{"formula": "Zr2CdZn6", "sg": "P6/mmm", "xc": "SG4", "formation energy [eV/atom]": -0.19}
{"formula": "Sn3Se4Te2", "sg": "P3m1", "case": "at p = 1 GPa", "xc": "r²SCAN+D3(BJ)-ATM+SOC", "density of states within about 0.2 eV of the Fermi level [states/eV per atom]": 0.161}
{"formula": "NbFeSb half-Heusler", "xc": "r²SCAN", "volume [Å³/atom]": 17.3}
{"formula": "IrN2", "sg": "P21/c", "xc": "r²SCAN", "remark": "without LO-TO splitting", "highest zone-center phonon frequency [cm-1]": 882}